Calculated properties

r²SCAN run on spinel MgMn₂O₄ in I4₁/amd, tetragonal finished: theoretical minimum direct energy gap = 1.50 eV
HSE06 run on SrCaS₂ in P4/mmm, tetragonal finished: theoretical minimum direct energy gap = 3.44 eV, theoretical band gap with SOC = 3.40 eV
HSE06 run on Ag3P11 in Cm finished: theoretical minimum direct energy gap = 1.86 eV, theoretical band gap with SOC = 1.44 eV
HSE06 run on Mg₅TeSe₄ in Immm, orthorhombic finished: theoretical minimum direct energy gap = 1.67 eV